Calculated properties

Cu3Nb2O8 in P-1 | r2SCAN | highest phonon frequency 885 cm-1 | highest longitudinal phonon frequency at gamma 885 cm-1 | mean phonon frequency 356 cm-1 | Debye temperature of the mean phonon frequency 684 K | widest phonon gap 26 cm-1 | zero point energy 66.3 meV/atom
Sc2AlMoO6 in R3, No. 146 | r2SCAN+U | highest phonon frequency 727 cm-1 | highest longitudinal phonon frequency at gamma 727 cm-1 | mean phonon frequency 393 cm-1 | Debye temperature of the mean phonon frequency 753 K | widest phonon gap 12 cm-1 | zero point energy 73.0 meV/atom